DFT results

Ti$_{2}$AuNi$_{3}$Al$_{2}$ (P$\bar{4}$m2, No. 115); HSE06; volume 13.5 Å³/atom
SrCaSn$_{3}$O$_{8}$ (Cm, No. 8); MACE-MPA-0+D3(BJ) (machine-learned potential); formation energy -2.38 eV/atom
MgBe$_{5}$S$_{2}$Te$_{4}$ (P3m1, No. 156), ε_[0001] = +3%, uniaxial; HSE06; calculated band gap 1.27 eV
Ta2V2CN3 (P3m1); MACE-MPA-0 (machine-learned potential); elastic constant C44 43.21 GPa; Poisson's ratio (Hill average) 0.360; longitudinal speed of sound in a polycrystal 6.304 km/s; transverse speed of sound in a polycrystal 2.950 km/s; elastic Debye temperature 459.2 K
FrRb$_{2}$I$_{2}$Br (Cm, No. 8); PBEsol; volume 48.7 Å³/atom
GaAl$_{2}$As$_{2}$Sb (P3m1, No. 156); HSE06; calculated band gap 0.65 eV
Nb$_{5}$Fe (P4/mmm, No. 123); r2SCAN (remark: without LO-TO splitting); highest zone-center phonon frequency 241 cm-1
Fr$_{6}$H$_{2}$BrCl$_{3}$ (Cm, No. 8), ε$_{biax}$ = -3% in the (100) plane; HISS; calculated smallest direct gap 4.019 eV; energy relative to the unstrained cell 3.877 meV/atom; mean in-plane stress, positive in tension -0.497 GPa
V$_{4}$AgCuC$_{2}$ (P$\bar{6}$m2, No. 187); HSE06; density of states within about 0.2 eV of the Fermi level 0.579 states/eV per atom
TiAu$_{4}$Al$_{3}$ (P4/mmm, No. 123); HSEsol; calculated band gap 0.00 eV
H$_{5}$NBr$_{2}$ (Imm2, No. 44), in the unit cell of H$_{5}$NCl$_{2}$; HSE06+BSE; binding energy of the lowest direct exciton 0.928 eV; energy of the lowest bright exciton 5.072 eV; refractive index at 589 nm with excitons 1.910
Zr2CuH2 (I4/mmm), on the lattice of Zr2PdH2; HSE06; density of states within about 0.2 eV of the Fermi level 0.482 states/eV per atom
RuCu8 (I4/mmm), on the lattice of RuNi8; r2SCAN; density of states within about 0.2 eV of the Fermi level 0.592 states/eV per atom
Sr2AuP (Fm-3m); PBEsol+D3; bulk modulus 54 GPa
niobium monoxide (NbO) (Pm$\bar{3}$m, No. 221); PET-OMat-S (machine-learned potential) (remark: without LO-TO splitting); highest zone-center phonon frequency 497 cm-1
In3AlAs2Sb2 (Cmm2); SevenNet-l3i5 (machine-learned potential); shear modulus (Hill average) 18.04 GPa; Young's modulus (Hill average) 47.76 GPa; Poisson's ratio (Hill average) 0.324; Vickers hardness (empirical estimate) 2.724 GPa; longitudinal speed of sound in a polycrystal 3.690 km/s; transverse speed of sound in a polycrystal 1.883 km/s
Sc$_{2}$ZrPdCu$_{2}$Al$_{3}$ (Amm2, No. 38); AM05; formation energy -0.56 eV/atom
ZrTa$_{2}$W$_{3}$ (P4/mmm, No. 123), in the unit cell of ZrTa$_{2}$Nb$_{3}$; PBEsol; resistivity times mean free path, ρλ (along c) 14.39 10⁻¹⁶ Ω m²
Ba$_{2}$ScO$_{3}$F (P4/nmm, No. 129); HSE06; volume 16.7 Å³/atom
hexagonal Pd2Ge (P-62m); HSE06; lowest optical phonon at the zone centre (negative if imaginary) 56.12 cm⁻¹
CuAg$_{2}$Sn (I4/mmm, No. 139); HSE06 (remark: without LO-TO splitting); highest zone-center phonon frequency 149 cm-1
HgPb$_{2}$Cl$_{4}$ (C2/m, No. 12); r2SCAN; mean distance from Cl to its 3 nearest neighbours 2.933 Å
Ga$_{3}$NAs$_{2}$ (P3m1, No. 156), ε$_{biax}$ = -1.2% in the (10$\bar{1}$0) plane; PBEsol; density of states within about 0.2 eV of the Fermi level 0.092 states/eV per atom; energy relative to the unstrained cell 2.505 meV/atom; mean in-plane stress, positive in tension -1.750 GPa
InMnVBr$_{6}$ (P312, No. 149); rMGGAC; density of states within about 0.2 eV of the Fermi level 0.542 states/eV per atom; spin polarisation near the Fermi level 99.03 %; largest spin moment on one atom 4.492 μB